Computed values

Formula  Symmetry  Case  Theory  Heat of solution of Ag [eV]  Heat of solution of Ag at saturation [eV]  Change of volume by one atom of Ag [Å³]
WC-type ruthenium monoboride  -  dilute Ag impurity  r²SCAN  3.26  3.26  4.0
MAX-phase CGaZr2  -  dilute Ag impurity  r²SCAN  0.78  0.78  2.2
Nb8Ta  I4/mmm  dilute Ag impurity  r²SCAN  0.55  0.55  -1.4